DFT results

HISS predicts that In substituting for P near the interface between Al2O3 and In-terminated InP(001) (4.7 Å into the InP from interface 2, the lower cation-terminated (001) face of InP against Al2O3, at a site bonded to 4 In) (remark: one site in one model; the same calculation in HSE06 missed its lab check) has a +2/0 trap level above the InP valence band edge of 0.68 eV, a 0/-1 trap level above the InP valence band edge of 1.09 eV and a -1/-2 trap level above the InP valence band edge of 1.59 eV.